| compound | space group | method | result |
|---|---|---|---|
| Zn5Cu4 | I4/mmm | r2SCAN+D3(BJ) | density of states within about 0.2 eV of the Fermi level 0.200 states/eV per atom |
| SbAu<sub>3</sub> | Pmmn, no. 59 | HSE06 | density of states within about 0.2 eV of the Fermi level 0.301 states/eV per atom |
| In<sub>4</sub>NSb<sub>3</sub> | P3m1, no. 156 | SG4 | density of states within about 0.2 eV of the Fermi level 0.222 states/eV per atom |
| ZrIn<sub>2</sub>Al | I4/mmm, no. 139 | r2SCAN | density of states within about 0.2 eV of the Fermi level 0.319 states/eV per atom; mean Fermi velocity 6.846 10⁵ m/s; Drude plasma energy (mean over directions) 4.698 eV; Drude plasma energy (in the basal plane) 4.816 eV; Drude plasma energy (along c) 4.452 eV; resistivity times mean free path, ρλ (mean over directions) 17.71 10⁻¹⁶ Ω m² |